First-principles data

formula & symmetry & case & functional & minimum of the magnetic-ion character at the VBM and at the CBM (DMFT, 0 if gapless or if the gap is set by a wide band) [%] \\
\hline
Tc (technetium) & P$\bar{3}$m1 & double counting: fixed, kelvin: 600 & PBEsol+DMFT at 600 K with a fixed double counting & 0.0 \\